Calculated properties

- Ba2Cu6P5 in I4/mmm, tetragonal, (107) face: r2SCAN work function 4.10 eV
- HfNb6Mo2 in C2/m, monoclinic, (223) face: r2SCAN work function 3.78 eV
- ErNiGeSi2 in Cmmm, orthorhombic, (111) face, no spin: r2SCAN work function 4.03 eV
- B20 AuBe, (100) face: r2SCAN work function 4.75 eV
- Au8Cd in I4/mmm, (301) surface: r2SCAN work function 4.98 eV
- DyV2Ga4 in I4/mmm, tetragonal, (101) face: r2SCAN work function 4.57 eV
- Zr3S in P4_2/n, tetragonal, (111) face: r2SCAN work function 3.43 eV
- Hf5CuBi3 in P6_3/mcm, hexagonal, (21-30) face: r2SCAN work function 4.00 eV
- Gd2Co2Al in Immm, orthorhombic, (011) face: r2SCAN work function 3.07 eV
- TiAuAl in P63/mmc, (0001) surface: r2SCAN work function 3.59 eV
- FeCo2B in Pnma, orthorhombic, (201) face: r2SCAN work function 4.69 eV
- Rh8Pd in I4/mmm, tetragonal, (301) face: r2SCAN work function 5.16 eV